When the (102) facet of yttrium thorium silicide YThSi2 (space group P21/m, #11) is calculated with r²SCAN, the surface energy is 1.3 J/m².